ZnLaPO [#129] | G₀W₀@r²SCAN | minimum direct band gap Eg (G0W0 on r2SCAN) 1.67 eV | minimum direct gap minus fundamental gap from G0W0 on top of r2SCAN 0.00 eV; vs observed: band gap 1.5 eV (approximate)
Y2AgNaS4 [#74] | DFT (r2SCAN) | me* 0.66 m_e
AlCdZr3 [#65] | a learned potential, on a structure that the potential relaxed and DFT didn't | equilibrium volume V0 from ML force field relaxation only (no DFT relaxation) 20.60 Å^3/atom | E_f (MLIP energy and geometry, not DFT-relaxed) -0.276 eV/atom | MLIP energy above competing phases (MLIP-relaxed structure, no DFT relaxation) 27 meV atom⁻¹
ZrCl2 [#187] | HSE06+D3 | calculated Eg^dir 2.19 eV | density ρ 4.11 g cm⁻³ | formation energy ΔEcp relative to the most competing phases 24 meV atom⁻¹
Mo2RbSbO8 [#13] | DFT (r2SCAN) | pressure derivative of the average refractive index (dn/dP) 49.06 10⁻³ per GPa | highest photoelastic stress coefficient 46.13 per TPa | maximum acousto-optic figure of merit M2 for longitudinal waves 169.9 10⁻¹⁵ s³/kg | Brillouin figure (n⁷p²/ρv)_max 1867.4 10⁻⁹ m² s/kg
K2Al2Si3O10 [Fdd2] | DFT (r2SCAN) | magnetic moment per atom 0.00 μ_B/atom
Na3LiF4 [R-3m] | DFT (r2SCAN) | cell volume per atom 11.1 Å^3/atom
BiGaNi2Hf2 [#115], ISPIN = 1 | DFT (r2SCAN) | calculated Eg^dir 0.35 eV
GaFe7N8 [#216] | r²SCANh | r2SCANh band gap 1.60 eV
Mg3ScAl5Si3N12 [P1] | DFT (r2SCAN) | magnetic moment per atom 0.00 μ_B/atom
ZnLaGeO [#129] | linear response in PBEsol | electron-phonon coupling constant 0.62
LaHI2 [#194] | hybrid DFT (HSE06) | calculated band gap 4.01 eV